formula  space group  system  method  remark  result
actinium  -  thin (110)-oriented layer, about 10 Å thick  rev-vdW-DF2  -  density of states within about 0.2 eV of the Fermi energy 1.772 states/eV per atom
WTa  -  thin (010)-oriented layer, about 12 Å thick ({110} on the underlying cubic axes), with Nb for the outermost Ta  GGA-PBE  -  density of states within about 0.2 eV of the Fermi energy 0.808 states/eV per atom
Co2MoB4  -  thin (001)-oriented layer, about 12 Å thick, with Mn for the outermost Co  GGA-PBEsol  -  density of states within about 0.2 eV of the Fermi energy 0.426 states/eV per atom; spin polarization near E_F 5.39 %; maximum local spin moment 0.957 μB
WCrSi4  Cmmm  (100) surface, 8.9 Å film  GGA-PBE  doubtful  density of states within about 0.2 eV of the Fermi energy 0.592 states/eV per atom
Al2CS  No. 160  -  GGA-PBE  -  density of states within about 0.2 eV of the Fermi energy 0.133 states/eV per atom
rock-salt thorium mononitride(001) surface  No. 225  5.1 Å film  GGA-PBEsol  -  density of states within about 0.2 eV of the Fermi energy 1.286 states/eV per atom
magnesium  No. 225  -  PBEsol+D3(BJ)  -  density of states within about 0.2 eV of the Fermi energy 0.480 states/eV per atom; Fermi-surface average of v_F 10.86 10⁵ m/s
Mo  Im-3m  (110) surface, 19.9 Å film  r²SCAN  -  density of states within about 0.2 eV of the Fermi energy 0.652 states/eV per atom
Cu2NbTi(100) surface  No. 10  9.6 Å film  r²SCAN  -  density of states within about 0.2 eV of the Fermi energy 1.006 states/eV per atom
MnP-type PdSi  Pnma  (010) surface, 3.5 Å film  r²SCAN  -  density of states within about 0.2 eV of the Fermi energy 0.471 states/eV per atom
WNb(100) surface  No. 65  11.2 Å film  WC  -  density of states within about 0.2 eV of the Fermi energy 1.183 states/eV per atom
niobium phosphide(11-20) surface  No. 187  9.9 Å film  GGA-PBEsol  -  density of states within about 0.2 eV of the Fermi energy 0.543 states/eV per atom
1T-TiSSe  P3m1  sheet, 4 layers  r²SCAN  -  density of states within about 0.2 eV of the Fermi energy 0.161 states/eV per atom
NbTi2CN2(10-10) surface  No. 164  5.3 Å film  GGA-PBE  -  density of states within about 0.2 eV of the Fermi energy 0.786 states/eV per atom
CSi3  R3m  (11-20) surface, 8.2 Å film  GGA-PBEsol  -  density of states within about 0.2 eV of the Fermi energy 0.287 states/eV per atom
WTaS4  No. 51  isolated sheet, 4 layers  PBE+rVV10L  -  density of states within about 0.2 eV of the Fermi energy 0.438 states/eV per atom
antifluorite Be2B  Fm-3m  (110) surface, 9.7 Å film  PBEsol+D3(BJ)  -  density of states within about 0.2 eV of the Fermi energy 0.260 states/eV per atom
VTiGe2Si2(110) surface  No. 22  6.3 Å film  GGA-PBE  -  density of states within about 0.2 eV of the Fermi energy 0.631 states/eV per atom
C11b tungsten disilicide(001) surface  -  3.9 Å film  r2SCAN+SOC  -  density of states within about 0.2 eV of the Fermi energy 0.902 states/eV per atom
Hf2Zr2AuCu  C2/m  (100) surface, 5.6 Å film  GGA-PBEsol  -  density of states within about 0.2 eV of the Fermi energy 1.991 states/eV per atom
Ni3Sn  Pmmn  (100) surface, 10.5 Å film  LDA  doubtful  density of states within about 0.2 eV of the Fermi energy 0.913 states/eV per atom
WCrB2(010) surface  No. 38  9.1 Å film  LDA  doubtful  density of states within about 0.2 eV of the Fermi energy 0.631 states/eV per atom
β-lithium aluminide(110) surface  No. 227  6.7 Å film  r²SCAN  -  density of states within about 0.2 eV of the Fermi energy 0.239 states/eV per atom
iridium oxide  -  thin (100)-oriented layer, about 11 Å thick  r2SCAN+SOC  -  density of states within about 0.2 eV of the Fermi energy 0.633 states/eV per atom